Relaxed structures from a DFT study of these cases:
- an N vacancy with added F near the interface of pseudomorphic Al0.25Ga0.75N on GaN(0001)
- an N vacancy near the interface of pseudomorphic Al0.25Ga0.75N on GaN(0001)

They can include metastable forms and reference structures, such as a clean host or a free molecule. Learned potentials proposed many of the starting structures, and made any amorphous part.

A periodic cell (Al20FGa140N159, charge +1, net moment 1 μB), relaxed in r2SCAN:
320
Lattice="12.7344 0 0 0 11.0283 0 0 0 25.7721" pbc="T T T"
N 0.001 1.842 0.715
N 3.185 1.84 0.669
N 6.368 1.842 0.715
N 9.552 1.84 0.669
N 1.591 4.596 0.715
N 4.778 4.596 0.715
N 7.958 4.596 0.715
N 11.145 4.596 0.715
N 0.001 7.354 0.669
N 3.185 7.356 0.715
N 6.368 7.354 0.67
N 9.552 7.356 0.715
N 1.595 10.11 0.715
N 4.775 10.11 0.715
N 7.961 10.11 0.715
N 11.142 10.11 0.715
Ga 1.598 0.924 1.338
Ga 4.772 0.923 1.338
Ga 7.964 0.923 1.338
Ga 11.138 0.924 1.338
Ga 3.185 3.672 1.338
Ga 6.368 3.678 1.35
Ga 9.551 3.672 1.338
Ga 1.588 6.438 1.338
Ga 4.782 6.438 1.338
Ga 7.954 6.438 1.338
Ga 11.148 6.438 1.338
Ga 0.001 9.186 1.337
Ga 3.185 9.192 1.35
Ga 6.368 9.186 1.34
Ga 9.551 9.192 1.35
Ga 0.001 3.678 1.35
N 1.595 0.921 3.293
N 4.776 0.921 3.293
N 7.96 0.921 3.293
N 11.141 0.921 3.293
N 0.001 3.678 3.301
N 3.185 3.676 3.293
N 6.368 3.677 3.3
N 9.551 3.676 3.293
N 1.592 6.437 3.293
N 4.779 6.436 3.293
N 7.957 6.436 3.293
N 11.144 6.437 3.293
N 0.001 9.191 3.291
N 3.185 9.192 3.3
N 6.368 9.19 3.295
N 9.551 9.192 3.3
Ga 0.001 1.838 3.925
Ga 3.186 1.839 3.927
Ga 6.368 1.839 3.928
Ga 9.55 1.839 3.927
Ga 1.595 4.598 3.925
Ga 4.777 4.598 3.926
Ga 7.959 4.598 3.926
Ga 11.142 4.598 3.925
Ga 0.001 7.355 3.927
Ga 3.186 7.354 3.926
Ga 6.368 7.354 3.932
Ga 9.55 7.354 3.926
Ga 1.592 10.11 3.925
Ga 4.777 10.112 3.928
Ga 7.959 10.112 3.928
Ga 11.144 10.11 3.925
N 0.001 1.837 5.883
N 3.187 1.838 5.881
N 6.368 1.84 5.885
N 9.549 1.838 5.881
N 1.595 4.598 5.883
N 4.778 4.598 5.883
N 7.958 4.598 5.883
N 11.141 4.598 5.883
N 0.001 7.356 5.881
N 3.187 7.355 5.883
N 6.368 7.354 5.888
N 9.549 7.355 5.883
N 1.593 10.108 5.882
N 4.777 10.111 5.886
N 7.959 10.111 5.886
N 11.143 10.108 5.882
Ga 1.597 0.918 6.507
Ga 4.778 0.92 6.516
Ga 7.958 0.92 6.516
Ga 11.139 0.918 6.507
Ga 0.001 3.678 6.504
Ga 3.189 3.676 6.507
Ga 6.368 3.678 6.516
Ga 9.547 3.676 6.506
Ga 1.594 6.44 6.507
Ga 4.777 6.435 6.516
Ga 7.959 6.435 6.516
Ga 11.142 6.44 6.506
Ga 0.001 9.193 6.514
Ga 3.186 9.192 6.516
Ga 6.368 9.192 6.517
Ga 9.55 9.192 6.516
N 1.6 0.916 8.464
N 4.777 0.92 8.476
N 7.958 0.92 8.475
N 11.136 0.916 8.464
N 0.001 3.678 8.468
N 3.192 3.674 8.464
N 6.368 3.677 8.478
N 9.544 3.674 8.464
N 1.593 6.444 8.464
N 4.776 6.434 8.476
N 7.96 6.434 8.476
N 11.143 6.444 8.464
N 0.001 9.194 8.475
N 3.186 9.192 8.479
N 6.368 9.191 8.476
N 9.55 9.192 8.478
Ga 0.001 1.826 9.067
Ga 3.187 1.839 9.099
Ga 6.368 1.838 9.106
Ga 9.55 1.839 9.099
Ga 1.604 4.604 9.068
Ga 4.776 4.598 9.104
Ga 7.96 4.598 9.104
Ga 11.131 4.604 9.067
Ga 0.001 7.356 9.098
Ga 3.186 7.354 9.104
Ga 6.368 7.354 9.104
Ga 9.55 7.354 9.104
Ga 1.593 10.111 9.104
Ga 4.779 10.112 9.106
Ga 7.957 10.112 9.106
Ga 11.143 10.111 9.104
N 0.001 1.812 11.027
N 1.616 4.611 11.028
N 11.119 4.611 11.026
N 3.184 1.84 11.064
N 6.368 1.836 11.068
N 9.553 1.84 11.064
N 4.774 4.597 11.069
N 7.961 4.597 11.069
N 0.001 7.353 11.064
N 3.185 7.352 11.069
N 6.368 7.354 11.064
N 9.551 7.352 11.069
N 1.591 10.111 11.069
N 4.78 10.114 11.068
N 7.956 10.114 11.068
N 11.145 10.111 11.069
Ga 0 3.678 11.577
Ga 1.592 0.923 11.685
Ga 4.776 0.921 11.701
Ga 7.96 0.921 11.701
Ga 11.144 0.923 11.685
Ga 3.181 3.677 11.684
Ga 6.368 3.675 11.683
Ga 9.554 3.677 11.684
Ga 1.591 6.434 11.685
Ga 4.779 6.435 11.698
Ga 7.957 6.435 11.698
Ga 11.144 6.434 11.684
Ga 0.001 9.191 11.698
Ga 3.188 9.193 11.684
Ga 6.368 9.191 11.702
Ga 9.548 9.193 11.684
N 6.368 3.67 13.637
N 3.193 9.196 13.637
N 9.544 9.196 13.637
N 1.627 0.934 13.663
N 4.742 0.943 13.668
N 7.994 0.943 13.667
N 11.11 0.934 13.664
N 3.188 3.64 13.663
N 9.549 3.64 13.663
N 1.564 6.459 13.664
N 4.809 6.451 13.667
N 7.928 6.45 13.667
N 11.172 6.458 13.663
N 0.001 9.152 13.669
N 6.368 9.158 13.667
F 0.004 3.678 14.166
Al 3.19 1.836 14.283
Ga 6.369 1.835 14.287
Al 9.546 1.836 14.283
Ga 4.804 4.599 14.288
Ga 7.932 4.599 14.288
Al 0.001 7.356 14.283
Ga 3.208 7.377 14.288
Al 6.368 7.359 14.273
Ga 9.529 7.376 14.288
Ga 1.606 10.083 14.289
Ga 4.783 10.117 14.287
Ga 7.954 10.117 14.287
Ga 11.13 10.083 14.289
Ga 0.001 1.625 14.372
Ga 1.779 4.705 14.372
Ga 10.959 4.704 14.37
N 3.183 1.841 16.172
N 9.554 1.841 16.172
N 6.368 1.876 16.242
N 4.809 4.578 16.242
N 7.928 4.578 16.241
N 0.001 7.352 16.172
N 3.186 7.392 16.242
N 6.368 7.354 16.165
N 9.55 7.391 16.241
N 1.626 10.091 16.242
N 4.746 10.094 16.241
N 7.99 10.094 16.241
N 11.111 10.091 16.242
N 0.001 1.851 16.269
N 1.583 4.592 16.27
N 11.154 4.591 16.268
Al 0.001 3.678 16.839
Ga 1.617 0.912 16.881
Ga 4.775 0.922 16.856
Ga 7.962 0.922 16.856
Ga 11.119 0.912 16.881
Ga 3.204 3.662 16.881
Al 6.368 3.676 16.853
Ga 9.532 3.662 16.881
Ga 4.786 6.44 16.856
Ga 7.95 6.439 16.856
Ga 1.59 6.46 16.881
Ga 11.146 6.46 16.881
Ga 0.001 9.187 16.859
Al 3.19 9.193 16.853
Ga 6.368 9.185 16.853
Al 9.546 9.193 16.853
N 0.001 3.678 18.726
N 6.368 3.678 18.738
N 3.185 9.192 18.738
N 9.551 9.192 18.738
N 1.629 0.938 18.82
N 4.744 0.94 18.807
N 7.993 0.94 18.807
N 11.107 0.938 18.82
N 3.188 3.638 18.82
N 9.549 3.638 18.819
N 1.56 6.458 18.82
N 4.809 6.454 18.806
N 7.927 6.453 18.806
N 11.177 6.458 18.82
N 0.001 9.155 18.809
N 6.368 9.154 18.805
Ga 0.001 1.848 19.422
Al 3.189 1.837 19.427
Ga 6.368 1.847 19.42
Al 9.547 1.837 19.427
Ga 1.586 4.593 19.422
Ga 4.786 4.596 19.426
Ga 7.95 4.596 19.425
Ga 11.151 4.593 19.422
Al 0.001 7.358 19.428
Ga 3.19 7.363 19.426
Al 6.368 7.355 19.416
Ga 9.547 7.363 19.425
Ga 1.6 10.104 19.427
Ga 4.772 10.107 19.419
Ga 7.964 10.108 19.419
Ga 11.136 10.103 19.427
N 3.186 1.839 21.307
N 9.551 1.839 21.307
N 0.001 7.355 21.308
N 6.368 7.354 21.3
N 0.001 1.879 21.371
N 6.368 1.878 21.371
N 1.559 4.577 21.371
N 4.81 4.579 21.374
N 7.926 4.579 21.374
N 11.177 4.577 21.371
N 3.186 7.392 21.374
N 9.551 7.392 21.374
N 1.626 10.091 21.375
N 4.744 10.092 21.371
N 7.993 10.092 21.371
N 11.111 10.091 21.375
Ga 1.6 0.925 21.983
Ga 4.771 0.923 21.983
Ga 7.965 0.924 21.983
Ga 11.137 0.925 21.983
Al 0.001 3.678 21.983
Ga 3.185 3.671 21.982
Al 6.368 3.677 21.983
Ga 9.551 3.671 21.982
Ga 1.587 6.439 21.983
Ga 4.785 6.44 21.983
Ga 7.952 6.439 21.983
Ga 11.15 6.439 21.983
Ga 0.001 9.185 21.986
Al 3.186 9.192 21.983
Ga 6.368 9.184 21.98
Al 9.55 9.192 21.983
N 1.627 0.941 23.933
N 4.742 0.94 23.933
N 7.994 0.941 23.933
N 11.109 0.941 23.933
N 3.184 3.638 23.933
N 9.552 3.638 23.933
N 0.001 3.678 23.87
N 6.368 3.678 23.87
N 1.558 6.455 23.933
N 4.812 6.455 23.933
N 7.925 6.455 23.933
N 11.178 6.455 23.933
N 0.001 9.152 23.935
N 3.185 9.192 23.87
N 6.368 9.152 23.931
N 9.551 9.192 23.87
Ga 0.001 1.844 24.538
Al 3.185 1.84 24.546
Ga 6.368 1.844 24.538
Al 9.552 1.84 24.546
Ga 1.589 4.595 24.538
Ga 4.781 4.595 24.538
Ga 7.956 4.595 24.538
Ga 11.147 4.595 24.538
Al 0.001 7.354 24.546
Ga 3.185 7.359 24.538
Al 6.368 7.354 24.546
Ga 9.551 7.359 24.538
Ga 1.597 10.109 24.538
Ga 4.773 10.108 24.538
Ga 7.963 10.108 24.538
Ga 11.139 10.109 24.538

A periodic cell (Al20FGa140N159), relaxed in r2SCAN:
320
Lattice="12.7344 0 0 0 11.0283 0 0 0 25.7721" pbc="T T T"
N 0 1.841 0.713
N 3.183 1.839 0.668
N 6.367 1.841 0.713
N 9.55 1.839 0.668
N 1.589 4.595 0.713
N 4.776 4.595 0.713
N 7.956 4.596 0.714
N 11.144 4.595 0.714
N 0 7.353 0.669
N 3.183 7.355 0.713
N 6.366 7.354 0.667
N 9.55 7.356 0.713
N 1.594 10.109 0.713
N 4.774 10.109 0.714
N 7.959 10.109 0.713
N 11.14 10.11 0.712
Ga 1.596 0.923 1.336
Ga 4.77 0.922 1.336
Ga 7.963 0.923 1.335
Ga 11.137 0.923 1.335
Ga -0.001 3.677 1.348
Ga 3.183 3.671 1.336
Ga 6.366 3.677 1.347
Ga 9.55 3.672 1.335
Ga 1.587 6.437 1.335
Ga 4.78 6.438 1.335
Ga 7.952 6.438 1.335
Ga 11.146 6.438 1.336
Ga -0.001 9.186 1.334
Ga 3.183 9.191 1.348
Ga 6.366 9.185 1.338
Ga 9.55 9.193 1.347
N 1.591 0.921 3.293
N 4.772 0.921 3.292
N 7.957 0.921 3.29
N 11.139 0.921 3.291
N 3.181 3.676 3.292
N 6.363 3.677 3.297
N 9.547 3.676 3.292
N 12.731 3.678 3.3
N 1.588 6.436 3.291
N 4.775 6.437 3.291
N 7.952 6.438 3.289
N 11.141 6.438 3.292
N 3.182 9.193 3.299
N 6.364 9.19 3.293
N 9.547 9.195 3.298
N 12.732 9.192 3.289
Ga 3.183 1.839 3.928
Ga 6.364 1.839 3.928
Ga 9.547 1.837 3.925
Ga 12.732 1.838 3.926
Ga 1.59 4.598 3.926
Ga 4.772 4.599 3.925
Ga 7.954 4.6 3.922
Ga 11.138 4.598 3.925
Ga 3.183 7.354 3.927
Ga 6.363 7.355 3.933
Ga 9.545 7.356 3.923
Ga 12.733 7.357 3.925
Ga 1.589 10.11 3.928
Ga 4.774 10.111 3.93
Ga 7.955 10.112 3.929
Ga 11.141 10.111 3.927
N 3.183 1.838 5.881
N 6.363 1.841 5.883
N 9.545 1.835 5.876
N 12.731 1.839 5.885
N 1.589 4.599 5.884
N 4.772 4.6 5.88
N 7.948 4.602 5.875
N 11.135 4.601 5.884
N 3.181 7.356 5.881
N 6.361 7.356 5.887
N 9.54 7.361 5.877
N 12.732 7.361 5.876
N 1.588 10.109 5.884
N 4.771 10.111 5.886
N 7.953 10.113 5.885
N 11.14 10.11 5.882
Ga 1.592 0.918 6.513
Ga 4.774 0.919 6.522
Ga 7.953 0.922 6.521
Ga 11.135 0.919 6.512
Ga 3.185 3.676 6.509
Ga 6.36 3.679 6.518
Ga 9.533 3.674 6.496
Ga 12.73 3.679 6.511
Ga 1.588 6.443 6.51
Ga 4.769 6.437 6.522
Ga 7.953 6.438 6.518
Ga 11.136 6.45 6.5
Ga 3.181 9.191 6.525
Ga 6.362 9.194 6.524
Ga 9.545 9.197 6.522
Ga 12.73 9.194 6.525
N 9.518 3.67 8.443
N 11.131 6.465 8.447
N 1.594 0.915 8.468
N 4.773 0.918 8.476
N 7.954 0.924 8.476
N 11.134 0.919 8.467
N 3.188 3.672 8.46
N 6.357 3.678 8.474
N 12.724 3.683 8.481
N 1.585 6.447 8.463
N 4.766 6.436 8.477
N 7.951 6.44 8.473
N 3.18 9.19 8.482
N 6.362 9.194 8.478
N 9.545 9.204 8.479
N 12.729 9.194 8.481
Ga 11.09 4.625 9.023
Ga 3.183 1.837 9.111
Ga 6.363 1.84 9.115
Ga 9.547 1.841 9.109
Ga 12.733 1.817 9.076
Ga 1.614 4.612 9.065
Ga 4.77 4.599 9.113
Ga 7.944 4.602 9.106
Ga 3.175 7.353 9.125
Ga 6.358 7.357 9.114
Ga 9.538 7.367 9.111
Ga 12.728 7.354 9.117
Ga 1.589 10.107 9.121
Ga 4.771 10.11 9.12
Ga 7.951 10.117 9.117
Ga 11.14 10.115 9.124
N 1.609 4.597 11.025
N 11.066 4.634 10.954
N 0.007 1.836 11.054
N 3.185 1.832 11.06
N 6.367 1.839 11.071
N 9.56 1.846 11.065
N 4.764 4.597 11.066
N 7.943 4.608 11.064
N 3.164 7.337 11.081
N 12.728 7.341 11.075
N 6.354 7.358 11.066
N 9.534 7.374 11.066
N 1.586 10.11 11.072
N 4.77 10.106 11.075
N 7.951 10.123 11.072
N 11.152 10.129 11.082
Ga 12.694 3.709 11.352
Ga 1.605 0.915 11.733
Ga 4.777 0.915 11.715
Ga 7.965 0.932 11.714
Ga 11.155 0.94 11.745
Ga 3.183 3.663 11.712
Ga 6.356 3.679 11.697
Ga 9.534 3.687 11.679
Ga 1.577 6.409 11.749
Ga 4.767 6.433 11.716
Ga 7.947 6.448 11.709
Ga 11.119 6.448 11.702
Ga 0.001 9.185 11.721
Ga 3.177 9.18 11.712
Ga 6.365 9.194 11.715
Ga 9.55 9.215 11.704
F 12.398 4.422 13.108
N 6.371 3.675 13.643
N 9.559 9.256 13.649
N 1.684 0.876 13.674
N 4.776 0.917 13.673
N 8.021 0.964 13.673
N 11.196 1.01 13.695
N 3.232 3.608 13.66
N 9.54 3.663 13.652
N 1.539 6.349 13.708
N 4.806 6.442 13.674
N 7.92 6.47 13.672
N 11.102 6.543 13.677
N 0.01 9.141 13.678
N 3.19 9.143 13.656
N 6.379 9.159 13.674
Al 3.214 1.809 14.277
Ga 6.385 1.839 14.29
Al 9.599 1.855 14.281
Ga 0.173 1.998 14.349
Ga 1.553 4.378 14.35
Ga 4.779 4.591 14.292
Ga 7.93 4.611 14.286
Ga 10.94 4.753 14.346
Al -0.001 7.333 14.283
Ga 3.157 7.297 14.296
Al 6.356 7.358 14.279
Ga 9.511 7.436 14.298
Ga 1.607 10.083 14.298
Ga 4.774 10.088 14.291
Ga 7.96 10.141 14.291
Ga 11.181 10.158 14.293
N 3.197 1.828 16.177
N 9.567 1.841 16.175
N 6.379 1.874 16.247
N 4.817 4.572 16.25
N 7.937 4.579 16.244
N 11.182 4.583 16.238
N 0.004 7.347 16.178
N 6.368 7.351 16.173
N 4.75 10.085 16.249
N 7.993 10.098 16.248
N 11.117 10.088 16.249
N 0.017 1.835 16.328
N 1.584 4.574 16.309
N 3.188 7.377 16.253
N 9.546 7.397 16.255
N 1.634 10.075 16.256
Al 0.019 3.653 16.848
Al 6.375 3.674 16.85
Ga 1.618 0.901 16.875
Ga 4.781 0.916 16.853
Ga 7.976 0.927 16.853
Ga 11.151 0.913 16.864
Ga 3.203 3.656 16.872
Ga 9.55 3.66 16.865
Ga 1.593 6.431 16.86
Ga 4.784 6.431 16.855
Ga 7.952 6.44 16.856
Ga 11.154 6.458 16.868
Ga 0.007 9.182 16.855
Al 3.192 9.177 16.851
Ga 6.373 9.183 16.853
Al 9.555 9.2 16.852
N 6.375 3.675 18.741
N 12.731 3.678 18.745
N 3.192 9.184 18.744
N 9.555 9.191 18.743
N 1.641 0.929 18.831
N 4.752 0.934 18.811
N 7.998 0.939 18.81
N 11.108 0.932 18.825
N 3.195 3.63 18.826
N 9.556 3.638 18.813
N 4.814 6.448 18.813
N 1.562 6.454 18.82
N 7.929 6.45 18.811
N 11.177 6.453 18.815
N 0.004 9.15 18.814
N 6.374 9.15 18.81
Ga 0.006 1.84 19.409
Al 3.195 1.831 19.425
Ga 6.374 1.843 19.416
Al 9.556 1.835 19.42
Ga 1.589 4.589 19.411
Ga 4.788 4.59 19.42
Ga 7.957 4.592 19.418
Ga 11.154 4.591 19.422
Al 0.006 7.352 19.419
Ga 3.188 7.355 19.418
Al 6.37 7.351 19.414
Ga 9.551 7.361 19.417
Ga 1.605 10.098 19.421
Ga 4.775 10.102 19.415
Ga 7.969 10.107 19.415
Ga 11.142 10.104 19.421
N 3.191 1.835 21.311
N 9.553 1.839 21.307
N 0.002 7.351 21.307
N 6.371 7.352 21.303
N 0.004 1.875 21.372
N 6.371 1.875 21.373
N 1.562 4.574 21.372
N 4.814 4.576 21.376
N 7.929 4.576 21.374
N 11.177 4.576 21.376
N 3.188 7.388 21.376
N 9.553 7.39 21.374
N 1.628 10.085 21.378
N 4.746 10.088 21.373
N 7.995 10.091 21.373
N 11.113 10.088 21.378
Ga 1.601 0.921 21.975
Ga 4.774 0.92 21.979
Ga 7.969 0.923 21.977
Ga 11.141 0.923 21.974
Al 0.004 3.674 21.975
Ga 3.187 3.668 21.976
Al 6.371 3.675 21.978
Ga 9.553 3.669 21.979
Ga 1.588 6.434 21.975
Ga 4.785 6.436 21.977
Ga 7.955 6.437 21.977
Ga 11.151 6.437 21.978
Ga 0.003 9.181 21.979
Al 3.188 9.188 21.979
Ga 6.37 9.182 21.976
Al 9.553 9.19 21.978
N 1.628 0.939 23.932
N 4.743 0.938 23.934
N 7.995 0.939 23.933
N 11.109 0.94 23.932
N 3.185 3.636 23.933
N 9.552 3.636 23.934
N 0.001 3.676 23.869
N 6.369 3.676 23.87
N 1.558 6.453 23.932
N 4.812 6.453 23.933
N 7.925 6.453 23.932
N 11.178 6.454 23.934
N 0.001 9.15 23.935
N 6.369 9.15 23.931
N 3.186 9.19 23.871
N 9.551 9.19 23.87
Ga 0.002 1.842 24.532
Al 3.185 1.838 24.541
Ga 6.369 1.842 24.534
Al 9.552 1.838 24.542
Ga 1.589 4.593 24.532
Ga 4.78 4.593 24.533
Ga 7.956 4.593 24.534
Ga 11.148 4.593 24.533
Al 0.001 7.352 24.543
Ga 3.185 7.356 24.533
Al 6.368 7.353 24.542
Ga 9.552 7.357 24.534
Ga 1.597 10.107 24.533
Ga 4.774 10.107 24.534
Ga 7.963 10.107 24.533
Ga 11.14 10.108 24.532

A periodic cell (Al20FGa140N159), relaxed in r2SCAN:
320
Lattice="12.7344 0 0 0 11.0283 0 0 0 25.7721" pbc="T T T"
N 0 1.84 0.713
N 3.185 1.838 0.668
N 6.368 1.84 0.713
N 9.551 1.838 0.668
N 1.591 4.594 0.714
N 4.778 4.595 0.713
N 7.959 4.595 0.713
N 11.145 4.594 0.713
N 0.001 7.352 0.668
N 3.185 7.355 0.713
N 6.369 7.353 0.667
N 9.552 7.354 0.713
N 1.595 10.109 0.712
N 4.775 10.108 0.713
N 7.961 10.108 0.714
N 11.141 10.109 0.713
Ga 1.597 0.922 1.335
Ga 4.772 0.922 1.335
Ga 7.965 0.922 1.336
Ga 11.138 0.922 1.336
Ga 0.001 3.676 1.347
Ga 3.185 3.671 1.335
Ga 6.369 3.676 1.346
Ga 9.552 3.67 1.335
Ga 1.588 6.437 1.335
Ga 4.782 6.438 1.335
Ga 7.955 6.437 1.335
Ga 11.148 6.436 1.335
Ga 0.001 9.186 1.334
Ga 3.185 9.192 1.347
Ga 6.368 9.185 1.337
Ga 9.551 9.191 1.348
N 1.595 0.921 3.291
N 4.778 0.92 3.29
N 7.963 0.92 3.292
N 11.143 0.92 3.292
N 0.003 3.677 3.3
N 3.188 3.676 3.292
N 6.372 3.676 3.297
N 9.553 3.675 3.292
N 1.594 6.437 3.292
N 4.782 6.437 3.289
N 7.96 6.436 3.291
N 11.146 6.436 3.291
N 0.002 9.191 3.289
N 3.187 9.194 3.298
N 6.37 9.19 3.293
N 9.553 9.192 3.299
Ga 0.003 1.838 3.926
Ga 3.188 1.837 3.925
Ga 6.37 1.838 3.928
Ga 9.552 1.838 3.928
Ga 1.597 4.598 3.925
Ga 4.781 4.599 3.922
Ga 7.962 4.598 3.925
Ga 11.144 4.597 3.926
Ga 0.002 7.356 3.925
Ga 3.19 7.356 3.923
Ga 6.372 7.354 3.933
Ga 9.552 7.353 3.927
Ga 1.593 10.11 3.927
Ga 4.78 10.111 3.929
Ga 7.961 10.111 3.93
Ga 11.146 10.109 3.928
N 0.004 1.838 5.884
N 3.19 1.835 5.876
N 6.372 1.84 5.883
N 9.553 1.837 5.881
N 1.6 4.6 5.884
N 4.787 4.601 5.875
N 7.963 4.6 5.88
N 11.146 4.598 5.884
N 0.003 7.36 5.876
N 3.195 7.36 5.877
N 6.374 7.356 5.886
N 9.554 7.355 5.881
N 1.595 10.11 5.882
N 4.782 10.113 5.885
N 7.963 10.111 5.886
N 11.147 10.108 5.884
Ga 1.599 0.918 6.512
Ga 4.782 0.921 6.521
Ga 7.961 0.919 6.522
Ga 11.143 0.917 6.513
Ga 0.005 3.678 6.511
Ga 3.202 3.674 6.496
Ga 6.374 3.679 6.518
Ga 9.55 3.675 6.509
Ga 1.599 6.45 6.499
Ga 4.782 6.437 6.518
Ga 7.966 6.436 6.522
Ga 11.147 6.442 6.51
Ga 0.004 9.194 6.525
Ga 3.189 9.197 6.522
Ga 6.372 9.193 6.524
Ga 9.554 9.191 6.525
N 3.216 3.669 8.443
N 1.604 6.464 8.447
N 1.601 0.918 8.467
N 4.78 0.923 8.476
N 7.961 0.918 8.476
N 11.14 0.914 8.468
N 0.01 3.682 8.481
N 6.378 3.678 8.474
N 9.547 3.671 8.46
N 4.783 6.439 8.473
N 7.969 6.436 8.477
N 11.149 6.446 8.463
N 0.006 9.193 8.481
N 3.189 9.203 8.479
N 6.372 9.194 8.478
N 9.555 9.189 8.482
Ga 1.645 4.624 9.023
Ga 0.002 1.816 9.076
Ga 3.188 1.841 9.109
Ga 6.372 1.839 9.115
Ga 9.552 1.836 9.112
Ga 4.791 4.602 9.106
Ga 7.965 4.598 9.113
Ga 11.121 4.612 9.066
Ga 0.007 7.354 9.117
Ga 3.197 7.366 9.111
Ga 6.377 7.356 9.114
Ga 9.56 7.352 9.125
Ga 1.595 10.114 9.124
Ga 4.784 10.117 9.117
Ga 7.964 10.11 9.12
Ga 11.146 10.107 9.121
N 1.669 4.634 10.954
N 11.126 4.596 11.025
N 3.175 1.846 11.065
N 6.368 1.838 11.071
N 9.55 1.832 11.06
N 12.728 1.836 11.053
N 4.792 4.608 11.064
N 7.972 4.597 11.066
N 0.008 7.34 11.076
N 9.571 7.337 11.082
N 3.201 7.374 11.066
N 6.381 7.357 11.066
N 1.584 10.129 11.082
N 4.784 10.123 11.072
N 7.965 10.105 11.075
N 11.149 10.109 11.073
Ga 0.041 3.708 11.352
Ga 1.58 0.939 11.745
Ga 4.77 0.931 11.714
Ga 7.958 0.914 11.715
Ga 11.13 0.915 11.734
Ga 3.201 3.686 11.679
Ga 6.379 3.679 11.697
Ga 9.552 3.662 11.712
Ga 1.616 6.448 11.703
Ga 4.788 6.447 11.709
Ga 7.968 6.432 11.716
Ga 11.158 6.409 11.749
Ga 0 9.185 11.722
Ga 3.185 9.215 11.704
Ga 6.37 9.193 11.715
Ga 9.558 9.179 11.712
F 0.338 4.421 13.109
N 6.364 3.676 13.644
N 3.175 9.257 13.649
N 7.959 0.916 13.674
N 11.051 0.875 13.674
N 1.538 1.01 13.695
N 4.714 0.964 13.673
N 9.502 3.607 13.66
N 3.195 3.662 13.652
N 11.196 6.347 13.708
N 7.928 6.441 13.674
N 1.633 6.543 13.678
N 4.814 6.469 13.671
N 9.544 9.141 13.656
N 12.725 9.14 13.678
N 6.356 9.158 13.674
Ga 6.35 1.839 14.29
Al 9.521 1.808 14.278
Al 3.136 1.854 14.281
Ga 12.562 1.998 14.349
Ga 4.805 4.61 14.286
Ga 7.956 4.59 14.293
Ga 1.795 4.752 14.346
Al 0.001 7.333 14.283
Ga 9.577 7.296 14.296
Ga 3.224 7.436 14.298
Al 6.379 7.358 14.279
Ga 4.775 10.14 14.292
Ga 7.961 10.088 14.291
Ga 11.127 10.082 14.298
Ga 1.553 10.158 14.293
Ga 11.181 4.378 14.35
N 3.168 1.841 16.175
N 9.537 1.828 16.177
N 6.356 1.873 16.247
N 1.552 4.582 16.238
N 4.797 4.579 16.244
N 7.917 4.571 16.25
N 12.73 7.346 16.178
N 6.366 7.35 16.173
N 1.617 10.088 16.249
N 4.741 10.097 16.248
N 7.984 10.084 16.249
N 12.717 1.834 16.328
N 11.15 4.573 16.309
N 3.188 7.397 16.255
N 9.546 7.376 16.253
N 11.1 10.074 16.256
Al 6.359 3.673 16.85
Al 12.715 3.652 16.848
Ga 1.583 0.912 16.865
Ga 4.758 0.927 16.853
Ga 7.953 0.915 16.853
Ga 11.116 0.9 16.875
Ga 3.184 3.659 16.865
Ga 9.531 3.655 16.872
Ga 4.782 6.44 16.856
Ga 7.95 6.43 16.855
Ga 11.141 6.43 16.86
Ga 1.581 6.457 16.868
Al 3.179 9.199 16.852
Ga 6.361 9.182 16.853
Al 9.542 9.177 16.851
Ga 12.727 9.181 16.855
N 0.003 3.677 18.745
N 6.359 3.674 18.741
N 3.179 9.19 18.743
N 9.542 9.184 18.744
N 1.626 0.932 18.825
N 4.736 0.938 18.81
N 7.982 0.933 18.811
N 11.093 0.928 18.831
N 3.178 3.638 18.813
N 9.539 3.629 18.826
N 4.805 6.45 18.811
N 7.92 6.447 18.813
N 1.557 6.452 18.815
N 11.172 6.453 18.82
N 6.36 9.149 18.81
N 12.73 9.149 18.814
Al 3.178 1.835 19.42
Ga 6.361 1.842 19.415
Al 9.54 1.831 19.424
Ga 12.728 1.839 19.409
Ga 1.58 4.59 19.421
Ga 4.777 4.591 19.418
Ga 7.946 4.589 19.42
Ga 11.145 4.588 19.411
Ga 3.183 7.36 19.417
Al 6.364 7.35 19.414
Ga 9.546 7.354 19.418
Al 12.729 7.352 19.419
Ga 1.593 10.103 19.421
Ga 4.765 10.106 19.415
Ga 7.959 10.102 19.415
Ga 11.129 10.097 19.421
N 3.182 1.839 21.307
N 9.544 1.835 21.311
N -0.001 7.35 21.307
N 6.364 7.351 21.303
N 6.363 1.875 21.373
N 12.73 1.874 21.372
N 1.557 4.575 21.376
N 4.805 4.575 21.374
N 7.921 4.575 21.376
N 11.172 4.573 21.372
N 3.182 7.389 21.373
N 9.547 7.387 21.376
N 1.622 10.087 21.378
N 4.739 10.09 21.372
N 7.988 10.088 21.373
N 11.106 10.085 21.378
Ga 1.594 0.922 21.974
Ga 4.766 0.922 21.977
Ga 7.96 0.92 21.979
Ga 11.133 0.92 21.974
Ga 3.181 3.668 21.979
Al 6.363 3.674 21.978
Ga 9.547 3.667 21.976
Al 12.73 3.673 21.975
Ga 1.584 6.436 21.978
Ga 4.78 6.436 21.976
Ga 7.949 6.435 21.977
Ga 11.146 6.433 21.975
Al 3.181 9.189 21.978
Ga 6.364 9.181 21.975
Al 9.547 9.187 21.979
Ga 12.731 9.18 21.979
N 1.625 0.939 23.932
N 4.739 0.938 23.933
N 7.991 0.938 23.934
N 11.106 0.938 23.932
N 3.182 3.636 23.934
N 9.549 3.635 23.933
N 6.365 3.675 23.87
N 12.733 3.675 23.869
N 1.556 6.453 23.933
N 4.809 6.453 23.932
N 7.922 6.452 23.933
N 11.176 6.452 23.932
N 6.365 9.149 23.931
N 12.733 9.149 23.934
N 3.183 9.189 23.869
N 9.548 9.189 23.87
Al 3.182 1.837 24.542
Ga 6.366 1.841 24.533
Al 9.55 1.837 24.541
Ga 12.733 1.841 24.532
Ga 1.586 4.592 24.533
Ga 4.778 4.593 24.534
Ga 7.954 4.592 24.533
Ga 11.145 4.592 24.532
Al -0.001 7.351 24.542
Ga 3.183 7.356 24.533
Al 6.367 7.352 24.542
Ga 9.55 7.355 24.533
Ga 1.595 10.107 24.532
Ga 4.771 10.106 24.533
Ga 7.961 10.106 24.534
Ga 11.137 10.107 24.533
